r2SCAN meta-GGA predicts that FeRuZn6 [#63] (shear strain of +2.25% between the [010] and [001] directions) has an average nearest-neighbour interatomic distance of 2.596 Å, a minimum first-shell distance around Zn of 2.565 Å and a distance from zinc to the furthest atom in its first coordination sphere of 2.794 Å.
r2SCAN meta-GGA predicts that In2Al4AsPSb4 [#8] (shear strain of +2.25% between the [001] and [010] directions) has an average nearest-neighbour interatomic distance of 2.603 Å, a minimum first-shell distance around Al of 2.514 Å and a distance from aluminum to the furthest atom in its first coordination sphere of 2.679 Å.
r2SCAN meta-GGA gives lanthanum hafnate [#4] (same cell size and shape as La2Ti2O7) an average nearest-neighbour interatomic distance of 2.045 Å and an avg. NN distance at the Hf site (6 neighbors) of 2.039 Å.
r2SCAN meta-GGA gives HfTi2Ta2N5 [#166] (same cell size and shape as HfTi2Mo2N5) an average nearest-neighbour interatomic distance of 2.159 Å and an avg. NN distance at the Ta site (6 neighbors) of 2.185 Å.